Calculated properties

Within rev-vdW-DF2 on r2SCAN+rVV10 geometries, lone tantalum adatom on suspended monolayer 1H-MoS<sub>2</sub> with one Mo and three of its coordinating S atoms missing, cut from the upper surface (remark: the same calculation in r2SCAN+rVV10 missed its lab check) is found to have an E<sub>ads</sub> at the most favorable site, referenced to the isolated atom, positive for binding of 9.83 eV and an energy of the lowest-energy site referenced to the adatom on the pristine sheet of -6.66 eV.
The C-O interstitial pair in copper (Fm-3m, cubic) (108-site cell, pair separation 2.75 Å, 2 common host neighbours, C with 6 and O with 6 Cu neighbours) was studied in RPBE on rescaled r2SCAN geometries (remark: not checked against measurements), where its binding energy (positive for attraction) equals -0.112 eV.
Within RPBE on rescaled r2SCAN geometries, the Mn-Mn pair (Mn on Al's site) in Al (Fm-3m) (108-site supercell, 2.86 Å apart, on lattice sites 2.82 Å apart, sharing 4 host neighbours, parallel moments) (remark: the same calculation in r2SCAN missed its lab check on indium's pairs in Cu and Ag; takes r2SCAN's k-mesh correction, which is too large for this functional; may not be converged with the k-mesh) is found to have a binding energy (positive for attraction) of 0.001 eV.
Within HSE06+rVV10 on r2SCAN+rVV10 geometries, one Ir atom on a free-standing octahedral (1T) SnS<sub>2</sub> monolayer missing one S atom from its upper face (remark: the same calculation in r2SCAN+rVV10 missed its lab check) is found to have an E<sub>ads</sub> at the most favorable site, referenced to the isolated atom, positive for binding of 7.31 eV, an E<sub>TS</sub> (through-sheet penetration, free atom = 0) of -4.25 eV, an energy of the lowest-energy site referenced to the adatom on the pristine sheet of -1.94 eV and an energy at the top of the pass-through path measured from the adatom state on the pristine monolayer of 1.13 eV.
Within r2SCAN+rVV10, single Cu atom on free-standing graphene with a C monovacancy (remark: this method missed its lab check) is found to have an E<sub>ads</sub> at the most favorable site, referenced to the isolated atom, positive for binding of 4.06 eV, an E<sub>TS</sub> (through-sheet penetration, free atom = 0) of -3.04 eV, an energy of the Cu atom at its global minimum site, bulk Cu as reference of 0.08 eV, a transition-state energy of through-layer migration, bulk copper as reference of 1.10 eV, an energy of the lowest-energy site referenced to the adatom on the pristine sheet of -3.43 eV and an energy at the top of the pass-through path measured from the adatom state on the pristine monolayer of -2.41 eV.
Within r2SCAN+rVV10, one chromium atom on free-standing monolayer 1H-MoTe<sub>2</sub> with one molybdenum vacancy (remark: this method missed its lab check) is found to have an E<sub>ads</sub> at the most favorable site, referenced to the isolated atom, positive for binding of 6.95 eV, an E<sub>TS</sub> (through-sheet penetration, free atom = 0) of -2.48 eV, an energy of the Cr atom at its global minimum site, bulk Cr as reference of -3.20 eV, a transition-state energy of through-layer migration, bulk chromium as reference of 1.27 eV, an energy of the lowest-energy site referenced to the adatom on the pristine sheet of -5.83 eV and an energy at the top of the pass-through path measured from the adatom state on the pristine monolayer of -1.35 eV.
one tungsten atom on an unsupported 1H-phase WS<sub>2</sub> monolayer with one sulfur vacancy on the upper side was studied in HSE06+rVV10 on r2SCAN+rVV10 geometries (remark: the same calculation in r2SCAN+rVV10 missed its lab check), where its E<sub>ads</sub> at the most favorable site, referenced to the isolated atom, positive for binding equals 4.70 eV, its E<sub>TS</sub> (through-sheet penetration, free atom = 0) equals -0.62 eV, its energy of the lowest-energy site referenced to the adatom on the pristine sheet equals -3.34 eV and its energy at the top of the pass-through path measured from the adatom state on the pristine monolayer equals 0.74 eV.
one Au atom on a free-standing octahedral (1T) SnS<sub>2</sub> monolayer missing one S atom from its upper face was studied in r2SCAN+rVV10 (remark: this method missed its lab check), where its E<sub>ads</sub> at the most favorable site, referenced to the isolated atom, positive for binding equals 3.31 eV, its E<sub>TS</sub> (through-sheet penetration, free atom = 0) equals -1.73 eV, its energy of the Au atom at its global minimum site, bulk Au as reference equals 0.51 eV, its transition-state energy of through-layer migration, bulk gold as reference equals 2.08 eV, its energy of the lowest-energy site referenced to the adatom on the pristine sheet equals -1.42 eV and its energy at the top of the pass-through path measured from the adatom state on the pristine monolayer equals 0.16 eV.
a single Cd atom on free-standing graphene with a one-ring six-atom hole was studied in r2SCAN+rVV10 (remark: this method missed its lab check), where its E<sub>ads</sub> at the most favorable site, referenced to the isolated atom, positive for binding equals 3.24 eV, its energy of the Cd atom at its global minimum site, bulk Cd as reference equals -1.91 eV and its energy of the lowest-energy site referenced to the adatom on the pristine sheet equals -3.06 eV.
The titanium–carbon pair, where titanium replaces aluminum and carbon is displaced from the center of a vacant nickel site, in nickel monoaluminide (Pm-3m, cubic) (CsCl-type structure, 108-site supercell, pair separation 1.96 Å, lattice-site separation 2.48 Å, 3 shared host neighbors, C coordinated by 1 Ni and 3 Al) was studied in r²SCAN (remark: not checked against measurements; the lone C has another site of nearly the same energy; may include binding to the vacancy beside C), where its binding energy (positive for attraction) equals 0.895 eV.
one Zn atom on free-standing monolayer 1H-MoS2 with a vacancy of one Mo and all its six S neighbours was studied in r2SCAN+rVV10 (remark: this method missed its lab check; the empty opening is metastable), where its E<sub>ads</sub> at the most favorable site, referenced to the isolated atom, positive for binding equals 3.96 eV, its energy of the Zn atom at its global minimum site, bulk Zn as reference equals -2.27 eV and its energy of the lowest-energy site referenced to the adatom on the pristine sheet equals -3.76 eV.
one tungsten atom on an unsupported 1H-MoTe<sub>2</sub> monolayer with a pair of tellurium vacancies stacked directly above one another in the two faces was studied in r2SCAN+rVV10 (remark: this method missed its lab check), where its E<sub>ads</sub> at the most favorable site, referenced to the isolated atom, positive for binding equals 6.06 eV, its energy of the W atom at its global minimum site, bulk W as reference equals 2.29 eV and its energy of the lowest-energy site referenced to the adatom on the pristine sheet equals -4.42 eV.
one Zr atom on free-standing monolayer h-BN with a four-atom hole (one N and its three neighbours) whose 6 rim atoms are replaced by O was studied in rev-vdW-DF2 on r2SCAN+rVV10 geometries (remark: the same calculation in r2SCAN+rVV10 missed its lab check), where its E<sub>ads</sub> at the most favorable site, referenced to the isolated atom, positive for binding equals 1.89 eV and its energy of the lowest-energy site referenced to the adatom on the pristine sheet equals -0.80 eV.
Within RPBE on r2SCAN+rVV10 geometries, one K atom on free-standing 1L 1H-MoS<sub>2</sub> with a 21.8°-misoriented 5-7 tilt boundary with S-S bonds (remark: the same calculation in r2SCAN+rVV10 missed its lab check) is found to have an E<sub>ads</sub> at the most favorable site, referenced to the isolated atom, positive for binding of 2.32 eV, an E<sub>TS</sub> (through-sheet penetration, free atom = 0) of 4.87 eV, an energy of the lowest-energy site referenced to the adatom on the pristine sheet of -1.10 eV and an energy at the top of the pass-through path measured from the adatom state on the pristine monolayer of 6.09 eV.
single V atom on S-deficient freestanding monolayer 1H-WS<sub>2</sub>, two neighbouring S atoms removed from the top surface was studied in rev-vdW-DF2 on r2SCAN+rVV10 geometries (remark: the same calculation in r2SCAN+rVV10 missed its lab check), where its E<sub>ads</sub> at the most favorable site, referenced to the isolated atom, positive for binding equals 4.35 eV, its E<sub>TS</sub> (through-sheet penetration, free atom = 0) equals -1.40 eV, its energy of the lowest-energy site referenced to the adatom on the pristine sheet equals -2.14 eV and its energy at the top of the pass-through path measured from the adatom state on the pristine monolayer equals 0.80 eV.
one Fe atom on a free-standing octahedral (1T) SnS<sub>2</sub> monolayer missing one S atom from its upper face was studied in r2SCAN+rVV10 (remark: this method missed its lab check), where its E<sub>ads</sub> at the most favorable site, referenced to the isolated atom, positive for binding equals 4.80 eV, its E<sub>TS</sub> (through-sheet penetration, free atom = 0) equals -2.45 eV, its energy of the Fe atom at its global minimum site, bulk Fe as reference equals 0.09 eV, its transition-state energy of through-layer migration, bulk iron as reference equals 2.44 eV, its energy of the lowest-energy site referenced to the adatom on the pristine sheet equals -1.14 eV and its energy at the top of the pass-through path measured from the adatom state on the pristine monolayer equals 1.21 eV.
one Cr atom on free-standing pristine graphene, at 6% biaxial tension was studied in HSE06+rVV10 on r2SCAN+rVV10 geometries (remark: the same calculation in r2SCAN+rVV10 missed its lab check), where its E<sub>ads</sub> at the most favorable site, referenced to the isolated atom, positive for binding equals 0.72 eV and its E<sub>TS</sub> (through-sheet penetration, free atom = 0) equals 2.75 eV.
isolated molybdenum atom on a free-standing hexagonal BN monolayer with a quadruple vacancy, formed by removing one N atom and the three atoms bonded to it was studied in HSE06+rVV10 on r2SCAN+rVV10 geometries (remark: the same calculation in r2SCAN+rVV10 missed its lab check), where its E<sub>ads</sub> at the most favorable site, referenced to the isolated atom, positive for binding equals 9.66 eV and its energy of the lowest-energy site referenced to the adatom on the pristine sheet equals -9.43 eV.
isolated Ti atom on a suspended pristine 1T-PtSe<sub>2</sub> monolayer was studied in HSE06+rVV10 on r2SCAN+rVV10 geometries (remark: the same calculation in r2SCAN+rVV10 missed its lab check), where its E<sub>ads</sub> at the most favorable site, referenced to the isolated atom, positive for binding equals 5.17 eV.
Within HSE06+rVV10 on r2SCAN+rVV10 geometries, one Pt atom on free-standing pristine monolayer 1H-MoSe2 (remark: the same calculation in r2SCAN+rVV10 missed its lab check) is found to have an E<sub>ads</sub> at the most favorable site, referenced to the isolated atom, positive for binding of 2.83 eV.
Sc single atom on freestanding graphene with a one-hexagon pore whose 6 edge atoms are singly passivated by H was studied in rev-vdW-DF2 on r2SCAN+rVV10 geometries (remark: the same calculation in r2SCAN+rVV10 missed its lab check), where its E<sub>ads</sub> at the most favorable site, referenced to the isolated atom, positive for binding equals 1.90 eV, its E<sub>TS</sub> (through-sheet penetration, free atom = 0) equals -0.90 eV, its energy of the lowest-energy site referenced to the adatom on the pristine sheet equals -0.35 eV and its energy at the top of the pass-through path measured from the adatom state on the pristine monolayer equals 0.65 eV.
Within r2SCAN+rVV10, one Fe atom on free-standing monolayer 1H-MoS2 with Nb in place of one Mo (remark: this method missed its lab check) is found to have an E<sub>ads</sub> at the most favorable site, referenced to the isolated atom, positive for binding of 3.47 eV, an energy of the Fe atom at its global minimum site, bulk Fe as reference of 1.42 eV and an energy of the lowest-energy site referenced to the adatom on the pristine sheet of -1.39 eV.
Within HSE06+rVV10 on r2SCAN+rVV10 geometries, one Sb atom on free-standing monolayer 1H-MoSe2 with O in place of one Se of the upper face (remark: the same calculation in r2SCAN+rVV10 missed its lab check) is found to have an E<sub>ads</sub> at the most favorable site, referenced to the isolated atom, positive for binding of 0.50 eV, an E<sub>TS</sub> (through-sheet penetration, free atom = 0) of 3.49 eV, an energy of the lowest-energy site referenced to the adatom on the pristine sheet of -0.15 eV and an energy at the top of the pass-through path measured from the adatom state on the pristine monolayer of 3.83 eV.
Within rev-vdW-DF2 on r2SCAN+rVV10 geometries, one Co atom on suspended single-layer h-BN with a double vacancy (remark: the same calculation in r2SCAN+rVV10 missed its lab check) is found to have an E<sub>ads</sub> at the most favorable site, referenced to the isolated atom, positive for binding of 7.33 eV, an E<sub>TS</sub> (through-sheet penetration, free atom = 0) of -7.10 eV, an energy of the lowest-energy site referenced to the adatom on the pristine sheet of -6.78 eV and an energy at the top of the pass-through path measured from the adatom state on the pristine monolayer of -6.54 eV.
one Au atom on free-standing pristine monolayer 1T-PtSe2 was studied in rev-vdW-DF2 on r2SCAN+rVV10 geometries (remark: the same calculation in r2SCAN+rVV10 missed its lab check), where its E<sub>ads</sub> at the most favorable site, referenced to the isolated atom, positive for binding equals 1.39 eV and its E<sub>TS</sub> (through-sheet penetration, free atom = 0) equals 1.00 eV.
Within r2SCAN+rVV10 on rev-vdW-DF2 geometries, one lead atom on free-standing monolayer 1H-TaS<sub>2</sub> with one tantalum vacancy (remark: this method missed its lab check; noisy, as this method makes the sheet falsely magnetic) is found to have an E<sub>ads</sub> at the most favorable site, referenced to the isolated atom, positive for binding of 4.68 eV, an E<sub>TS</sub> (through-sheet penetration, free atom = 0) of -3.73 eV, an energy of the lowest-energy site referenced to the adatom on the pristine sheet of -1.28 eV and an energy at the top of the pass-through path measured from the adatom state on the pristine monolayer of -0.32 eV.
lone antimony adatom on suspended monolayer 1H-WSe<sub>2</sub> with one W and three of its coordinating Se atoms missing, cut from the upper surface was studied in HSE06+rVV10 on r2SCAN+rVV10 geometries (remark: the same calculation in r2SCAN+rVV10 missed its lab check), where its E<sub>ads</sub> at the most favorable site, referenced to the isolated atom, positive for binding equals 3.18 eV, its E<sub>TS</sub> (through-sheet penetration, free atom = 0) equals -1.91 eV, its energy of the lowest-energy site referenced to the adatom on the pristine sheet equals -2.87 eV and its energy at the top of the pass-through path measured from the adatom state on the pristine monolayer equals -1.61 eV.
one Ir atom on an unsupported 1H-MoS<sub>2</sub> monolayer in which a single Mo is replaced with Re was studied in HSE06+rVV10 on r2SCAN+rVV10 geometries (remark: the same calculation in r2SCAN+rVV10 missed its lab check), where its E<sub>ads</sub> at the most favorable site, referenced to the isolated atom, positive for binding equals 4.07 eV, its E<sub>TS</sub> (through-sheet penetration, free atom = 0) equals -1.14 eV, its energy of the lowest-energy site referenced to the adatom on the pristine sheet equals -1.04 eV and its energy at the top of the pass-through path measured from the adatom state on the pristine monolayer equals 1.89 eV.
Within r2SCAN+rVV10, one Sn adatom on free-standing monolayer h-BN with a four-atom hole (one N and its three neighbours) whose 6 rim atoms are replaced by O (remark: this method missed its lab check) is found to have an E<sub>ads</sub> at the most favorable site, referenced to the isolated atom, positive for binding of 0.57 eV, an E<sub>TS</sub> (through-sheet penetration, free atom = 0) of 0.70 eV, an energy of the Sn atom at its global minimum site, bulk Sn as reference of 2.82 eV, a transition-state energy of through-layer migration, bulk tin as reference of 4.09 eV, an energy of the lowest-energy site referenced to the adatom on the pristine sheet of -0.01 eV and an energy at the top of the pass-through path measured from the adatom state on the pristine monolayer of 1.25 eV.
W single atom on freestanding graphene with a V<sub>6</sub> hole (one C6 ring removed) edged by 6 substitutional O atoms was studied in rev-vdW-DF2 on r2SCAN+rVV10 geometries (remark: the same calculation in r2SCAN+rVV10 missed its lab check), where its E<sub>ads</sub> at the most favorable site, referenced to the isolated atom, positive for binding equals 1.15 eV, its E<sub>TS</sub> (through-sheet penetration, free atom = 0) equals 0.00 eV, its energy of the lowest-energy site referenced to the adatom on the pristine sheet equals -0.47 eV and its energy at the top of the pass-through path measured from the adatom state on the pristine monolayer equals 0.68 eV.
Within HSE06+rVV10 on r2SCAN+rVV10 geometries, one antimony atom on a free-standing graphene sheet with a four-atom vacancy (a carbon atom and its three bonded neighbours removed) (remark: the same calculation in r2SCAN+rVV10 missed its lab check) is found to have an E<sub>ads</sub> at the most favorable site, referenced to the isolated atom, positive for binding of 2.55 eV, an E<sub>TS</sub> (through-sheet penetration, free atom = 0) of -0.85 eV, an energy of the lowest-energy site referenced to the adatom on the pristine sheet of -2.36 eV and an energy at the top of the pass-through path measured from the adatom state on the pristine monolayer of -0.65 eV.
one Ag atom on free-standing monolayer h-BN with a single B vacancy, at 4% biaxial tension was studied in rev-vdW-DF2 on r2SCAN+rVV10 geometries (remark: the same calculation in r2SCAN+rVV10 missed its lab check), where its E<sub>ads</sub> at the most favorable site, referenced to the isolated atom, positive for binding equals 3.98 eV, its E<sub>TS</sub> (through-sheet penetration, free atom = 0) equals -2.72 eV, its energy of the lowest-energy site referenced to the adatom on the pristine sheet equals -3.77 eV and its energy at the top of the pass-through path measured from the adatom state on the pristine monolayer equals -2.52 eV.